Computed values

* MgAg2SiTeS3 (Cm): DFT (PBEsol) energy of formation -0.52 eV per atom
* AuAg₃Pt₄W₄ (I4mm): r2SCAN meta-GGA energy of formation -0.13 eV per atom
* Ti5Ru4Ga (P4/mmm): r2SCAN+SOC energy of formation -0.75 eV per atom
* CdSbSe2I (C2/m): rVV10+SOC (remark: doubtful: it includes the strain energy of another functional's geometry) energy of formation -0.49 eV per atom